Computed values

Compound  Case  Theory  Remark  Result
gaseous InH3(OMe2)  name: (dimethyl ether)trihydridoindium  ωB97M-V//ωB97X-D3(BJ)  -  In 5p weight in the excess-electron MO of the fragmented anion 75 %; In 5s weight in the excess-electron MO of the fragmented anion 12 %; H 1s weight in the excess-electron MO of the fragmented anion 9 %; RMS radius of the excess-electron orbital in the fragmented anion 2.2 Å
gaseous InMe3(PH3)  name: trimethyl(phosphine)indium  ωB97M-V//ωB97X-D3(BJ)  -  In 5p weight in the excess-electron MO of the fragmented anion 55 %; In 5s weight in the excess-electron MO of the fragmented anion 18 %; C 2p weight in the excess-electron MO of the fragmented anion 9 %; H 1s weight in the excess-electron MO of the fragmented anion 7 %; fraction of the fragmented anion's excess-electron orbital lying outside the occupied free-atom shells 8 %; RMS radius of the excess-electron orbital in the fragmented anion 2.4 Å
gaseous InMe2(OH2)  name: aquadimethylindium  ωB97M-V//ωB97X-D3(BJ)  -  In 5p weight in the excess-electron MO of the fragmented anion 32 %; In 5s weight in the excess-electron MO of the fragmented anion 30 %; C 2p weight in the excess-electron MO of the fragmented anion 20 %; H 1s weight in the excess-electron MO of the fragmented anion 6 %; C 2s weight in the excess-electron MO of the fragmented anion 4 %; fraction of the fragmented anion's excess-electron orbital lying outside the occupied free-atom shells 6 %
gaseous InMe(NH3)  name: ammine(methyl)indium  ωB97M-V//ωB97X-D3(BJ)  the ion is at best metastable  In 5p weight in the excess-electron MO of the fragmented anion 97 %; RMS radius of the excess-electron orbital in the fragmented anion 2.9 Å